At the r2SCAN meta-GGA level, sodium copper titanium sulfide (Na₃CuTi₃S₈) in R3̄m shows an electronic DOS at the Fermi energy of 0.39 per eV per atom.
At the r2SCAN+rVV10 level, Li(O₂)₄ in R3̄m shows an electronic DOS at the Fermi energy of 0.026 per eV per atom.